Calculated properties

Q: What does r²SCAN shifted to the HSE06 gap give for Tm6UO12 (R-3)?
A: The long-wavelength index of refraction is 1.96, the high-frequency dielectric constant is 3.83, the 589 nm refractive index is 1.99, the long-wavelength birefringence is 0.048, the birefringence at 589 nm is 0.051 and the Abbe number is 38.

Task: estimate the r²SCAN shifted to the HSE06 gap result for Na4Y3US8 (R-3m).
Answer: long-wavelength index of refraction 2.39, high-frequency dielectric constant 5.73, 589 nm refractive index 1.99, long-wavelength birefringence 0.332, birefringence at 589 nm 0.221 and direct absorption edge (α = 1 μm⁻¹) 1.07 eV

Q: What does r²SCAN shifted to the HSE06 gap give for RbHgF2 (Pm)?
A: The long-wavelength index of refraction is 1.70, the high-frequency dielectric constant is 2.88, the 589 nm refractive index is 1.74, the long-wavelength birefringence is 0.201, the birefringence at 589 nm is 0.250 and the Abbe number is 19.

Q: What does r²SCAN+rVV10 shifted to the HSE06 gap give for monoclinic AuHgRbS2 (#13)?
A: The long-wavelength index of refraction is 2.35, the high-frequency dielectric constant is 5.54, the 589 nm refractive index is 2.52, the long-wavelength birefringence is 0.089, the birefringence at 589 nm is 0.126 and the direct absorption edge (α = 1 μm⁻¹) is 2.97 eV.

Task: estimate the r²SCAN shifted to the HSE06 gap result for monoclinic HPS3Tl (#12).
Answer: long-wavelength index of refraction 2.37, high-frequency dielectric constant 5.63, 589 nm refractive index 2.49, long-wavelength birefringence 0.199, birefringence at 589 nm 0.245 and Abbe number 15

Q: What does r²SCAN shifted to the HSE06 gap + SOC give for trigonal Bi4Li2Mg2Sr3 (#164)?
A: The long-wavelength index of refraction is 3.34, the high-frequency dielectric constant is 11.2, the 589 nm refractive index is 4.24, the long-wavelength birefringence is 0.177, the birefringence at 589 nm is 0.378 and the direct absorption edge (α = 1 μm⁻¹) is 0.76 eV.

Q: What does r²SCAN+U shifted to the HSE06 gap give for triclinic NiO2Se (#1)?
A: The long-wavelength index of refraction is 2.26, the high-frequency dielectric constant is 5.11, the 589 nm refractive index is 2.48, the long-wavelength birefringence is 0.215, the birefringence at 589 nm is 0.393 and the direct absorption edge (α = 1 μm⁻¹) is 2.41 eV.

Task: estimate the r²SCAN shifted to the HSE06 gap result for orthorhombic Ag2AlF5 (#63).
Answer: long-wavelength index of refraction 1.59, high-frequency dielectric constant 2.54, 589 nm refractive index 1.61, long-wavelength birefringence 0.028, birefringence at 589 nm 0.030 and Abbe number 52

Q: What does r²SCAN shifted to the HSE06 gap + SOC give for monoclinic AsCaIO2 (#11)?
A: The long-wavelength index of refraction is 2.07, the high-frequency dielectric constant is 4.30, the 589 nm refractive index is 2.14, the long-wavelength birefringence is 0.103, the birefringence at 589 nm is 0.122 and the Abbe number is 22.

Task: estimate the r²SCAN+U+rVV10 shifted to the HSE06 gap result for monoclinic Cl8CrNp2 (#12).
Answer: long-wavelength index of refraction 1.90, high-frequency dielectric constant 3.59, 589 nm refractive index 1.94, long-wavelength birefringence 0.142, birefringence at 589 nm 0.175 and Abbe number 25

Task: estimate the r²SCAN shifted to the HSE06 gap result for K3Lu(PO4)2 (P-3).
Answer: long-wavelength index of refraction 1.61, high-frequency dielectric constant 2.60, 589 nm refractive index 1.63, long-wavelength birefringence 0.008, birefringence at 589 nm 0.008 and Abbe number 71

Q: What does r²SCAN shifted to the HSE06 gap give for monoclinic BaBe2CuF8 (#12)?
A: The long-wavelength index of refraction is 1.40, the high-frequency dielectric constant is 1.96, the 589 nm refractive index is 1.41, the long-wavelength birefringence is 0.015, the birefringence at 589 nm is 0.016 and the Abbe number is 120.

Q: What does r²SCAN shifted to the HSE06 gap give for trigonal HgNp2O9Rb3 (#164)?
A: The long-wavelength index of refraction is 2.17, the high-frequency dielectric constant is 4.73, the 589 nm refractive index is 2.27, the long-wavelength birefringence is 0.013, the birefringence at 589 nm is 0.018 and the direct absorption edge (α = 1 μm⁻¹) is 3.48 eV.

Task: estimate the r²SCAN+rVV10 shifted to the HSE06 gap result for monoclinic Br6K2Rb3Tl (#12).
Answer: long-wavelength index of refraction 1.70, high-frequency dielectric constant 2.90, 589 nm refractive index 1.74, long-wavelength birefringence 0.006, birefringence at 589 nm 0.006 and Abbe number 28

Q: What does r²SCAN+rVV10 shifted to the HSE06 gap give for KLi2Np3S8 (R3m)?
A: The long-wavelength index of refraction is 2.59, the high-frequency dielectric constant is 6.71, the 589 nm refractive index is 2.59, the long-wavelength birefringence is 0.446, the birefringence at 589 nm is 0.377 and the direct absorption edge (α = 1 μm⁻¹) is 1.40 eV.

Task: estimate the r²SCAN shifted to the HSE06 gap result for Gd2Zr2O7 (Fd-3m).
Answer: long-wavelength index of refraction 2.05, high-frequency dielectric constant 4.19, 589 nm refractive index 2.08, Abbe number 39, direct absorption edge (α = 1 μm⁻¹) 5.26 eV and calculated absorption onset relative to the band gap 0.67 eV

Q: What does r²SCAN+rVV10 shifted to the HSE06 gap give for In5Se5Cl (P21/m)?
A: The long-wavelength index of refraction is 2.93, the high-frequency dielectric constant is 8.59, the 589 nm refractive index is 3.42, the long-wavelength birefringence is 0.178, the birefringence at 589 nm is 0.344 and the direct absorption edge (α = 1 μm⁻¹) is 1.61 eV.

Task: estimate the r²SCAN+rVV10 shifted to the HSE06 gap result for trigonal S6SrU2 (#162).
Answer: long-wavelength index of refraction 2.41, high-frequency dielectric constant 5.79, 589 nm refractive index 2.59, long-wavelength birefringence 0.234, birefringence at 589 nm 0.315 and direct absorption edge (α = 1 μm⁻¹) 2.94 eV

Q: What does r²SCAN shifted to the HSE06 gap give for monoclinic GeKO4Tl (#11)?
A: The long-wavelength index of refraction is 1.87, the high-frequency dielectric constant is 3.50, the 589 nm refractive index is 1.95, the long-wavelength birefringence is 0.125, the birefringence at 589 nm is 0.144 and the direct absorption edge (α = 1 μm⁻¹) is 2.70 eV.

Task: estimate the r²SCAN+U+rVV10 shifted to the HSE06 gap result for monoclinic CdCl4Co (#12).
Answer: long-wavelength index of refraction 1.86, high-frequency dielectric constant 3.44, 589 nm refractive index 1.89, long-wavelength birefringence 0.061, birefringence at 589 nm 0.066 and Abbe number 37

Task: estimate the r²SCAN shifted to the HSE06 gap result for Ba3SrTa2O9 (P-3m1).
Answer: long-wavelength index of refraction 1.99, high-frequency dielectric constant 3.96, 589 nm refractive index 2.03, long-wavelength birefringence 0.027, birefringence at 589 nm 0.029 and Abbe number 36

Q: What does r²SCAN+U shifted to the HSE06 gap give for orthorhombic F3Fe5O7 (#31)?
A: The long-wavelength index of refraction is 2.78, the high-frequency dielectric constant is 7.71, the 589 nm refractive index is 3.01, the long-wavelength birefringence is 0.339, the birefringence at 589 nm is 0.372 and the direct absorption edge (α = 1 μm⁻¹) is 1.49 eV.

Q: What does r²SCAN shifted to the HSE06 gap give for CsRbRuF6 (P312)?
A: The long-wavelength index of refraction is 1.46, the high-frequency dielectric constant is 2.13, the 589 nm refractive index is 1.47, the long-wavelength birefringence is 0.013, the birefringence at 589 nm is 0.014 and the direct absorption edge (α = 1 μm⁻¹) is 6.09 eV.

Task: estimate the r²SCAN+U shifted to the HSE06 gap result for FeOF (Pnma).
Answer: long-wavelength index of refraction 1.90, high-frequency dielectric constant 3.63, 589 nm refractive index 1.98, long-wavelength birefringence 0.162, birefringence at 589 nm 0.188 and Abbe number 17